Simulation summary

[r²SCAN+rVV10] monoclinic (P21/c) ZrO2 with Ga on 6.25% of the cation sites and compensating vacancies on 1.56% of the O sites, clamped to the polar phase's (001) plane at -1% biaxial strain, in its own lowest orientation, one quasi-random Zr30Ga2O63 cell (remark: not checked against measurements): mean static permittivity (at fixed strain) = 19.5, static permittivity normal to the film (at fixed strain, with its long axis along the film's normal and its twofold axis in the film's plane) = 16.8, mean optical permittivity = 4.85, lowest principal static permittivity (at fixed strain) = 16.3, middle principal static permittivity (at fixed strain) = 20.7, highest principal static permittivity (at fixed strain) = 21.4
[PBE0-D3(BJ)] gas-phase reaction Hf(NH2)2(NMe2)2 → Hf(NH2)2(NMe2) + NMe2: Hf-N distance to the leaving ligand in the reactant = 2.031 Å, total Wiberg-Mayer bond order to the leaving ligand = 0.95, relaxed force constant of the bond that breaks = 295 N/m, Bader charge on the leaving ligand in the reactant = -0.61 e, electronic dissociation energy to unrelaxed fragments = 403 kJ/mol